crystal, space group, method, remark, energy of mixing from AgCuCdGeSe4 and AgCuCdSnSe4 in the I-4 structure [meV/atom]
Ag2Cu2Cd2SnGeSe8, C2, HSE, doubtful: it includes the strain energy of another functional's geometry, 2.958